Calculated properties

Crystal	Case	Functional	Remark	Bader charge of the Al atom [e]	Total Bader charge on the ligands [e]	Δz of the Al atom (positive outward) [angstrom]	Length of the shortest bond between Al and a surface atom [angstrom]	Number of bonds still linking the Al atom to the surface
fluorinated α-Al2O3(0001), with 10.2 F per nm²	top Al atom (originally bonded to 3 F and 3 O) carrying 3 acac (the surface has 3 F fewer), in a rebuilt form of the surface, 1.37 nm² cell	r2SCAN+rVV10	a state may be metastable; crowded by its periodic images; the starting site has a lower form; the surface has many rebuilt forms, and lower ones may exist	2.61	-2.60	-0.07	1.86	3